Simulation summary

Q: What does DFT-PBEsol give for ordered HgS$_{0.5}$Se$_{0.5}$ in I-42d, tetragonal?
A: The elastic tensor component C$_{44}$ is 23.20 GPa, the Poisson's ratio (Voigt–Reuss–Hill average) is 0.376, the isotropic aggregate V$_P$ is 3.110 km/s, the transverse wave speed c$_T$ in a polycrystalline solid is 1.386 km/s and the Θ$_D$ (elastic) is 154.8 K.

Task: estimate the SevenNet-0 (machine-learned potential) result for Ba$_2$AgAuAs$_2$ in P-6m2, hexagonal.
Answer: elastic tensor component C$_{44}$ 16.20 GPa, Poisson's ratio (Voigt–Reuss–Hill average) 0.314, isotropic aggregate V$_P$ 3.146 km/s, transverse wave speed c$_T$ in a polycrystalline solid 1.637 km/s and Θ$_D$ (elastic) 178.5 K